Calculated properties

r2SCAN run on Ruddlesden-Popper SrLa2Al2O7 finished: electronic dielectric constant = 4.06, lowest zone-centre optical mode frequency = 96 1/cm, maximum phonon frequency ω_max at Γ (with NAC) = 807 1/cm
HSE06 run on Ba3La4O9 (space group #146) finished: electronic dielectric constant = 3.72, lowest zone-centre optical mode frequency = 42 1/cm, maximum phonon frequency ω_max at Γ (with NAC) = 601 1/cm
HSE06, on the structure from r2SCAN+U run on Mn2GeO4 (space group Pnma) finished: electronic dielectric constant = 3.52
HSE06 run on GaTiTaO6 (space group #102) finished: electronic dielectric constant = 4.95, lowest zone-centre optical mode frequency = -19 1/cm, maximum phonon frequency ω_max at Γ (with NAC) = 862 1/cm
r2SCAN run on MgCrO4 (space group #12) finished: electronic dielectric constant = 3.38, lowest zone-centre optical mode frequency = 40 1/cm, maximum phonon frequency ω_max at Γ (with NAC) = 1087 1/cm
HSE06 run on LuVO4 (space group #12) finished: electronic dielectric constant = 3.49, lowest zone-centre optical mode frequency = 28 1/cm, maximum phonon frequency ω_max at Γ (with NAC) = 1065 1/cm
r2SCAN0 run on Ba7PbAl16O32 (space group P3) finished: electronic dielectric constant = 2.76, lowest zone-centre optical mode frequency = 40 1/cm, maximum phonon frequency ω_max at Γ (with NAC) = 969 1/cm
r2SCAN run on antiperovskite Mg3AsN (space group Pm-3m) finished: electronic dielectric constant = 8.59, lowest zone-centre optical mode frequency = 141 1/cm, maximum phonon frequency ω_max at Γ (with NAC) = 629 1/cm